Computed values

Task: estimate the SevenNet-l3i5 (machine-learned potential) result for Na2ScInI4Br2 (P-1).
Answer: V/N 39 A^3/atom

Q: What does SevenNet-l3i5+D3(BJ) (machine-learned potential) give for BaCaBiF (P4/nmm)?
A: The V/N is 31 A^3/atom.

Task: estimate the r2SCAN result for In7P6Sb (R3m).
Answer: V/N 27 A^3/atom

Task: estimate the N12-SX result for CaYIr4 (F-43m).
Answer: V/N 18 A^3/atom

Task: estimate the PET-MAD-S 1.6 (machine-learned potential) result for LaZn4Pd (F-43m).
Answer: V/N 17 A^3/atom

Q: What does PET-OMat-S (machine-learned potential) give for TaRhCoCu (F-43m)?
A: The V/N is 14 A^3/atom.

Task: estimate the PBEsol+D3 result for Ga3AlPAs3 (Pmm2) (+0.75% uniaxial strain along [010]).
Answer: V/N 22 A^3/atom

Task: estimate the r2SCAN result for CaAuRuSi2 (I-4m2).
Answer: V/N 17 A^3/atom